Computed values

According to rev-vdW-DF2, the reaction 2 Ru(C6H6)(chd)(g) + 3 SiH4(g) → Ru2Si3(s) + 2 C6H6(g) + 6 C2H2(g) + 8 H2(g) (chd: 1,3-cyclohexadiene) (remark: this method missed its lab check, putting depositions too far uphill) has an E_elec(products) − E_elec(reactants) of 8.62 eV, a reaction free energy at 200 °C with each gas at 1 bar of 0.00 eV, a reaction free energy at 300 °C with each gas at 1 bar of -1.56 eV and a reaction free energy at 400 °C with each gas at 1 bar of -3.14 eV.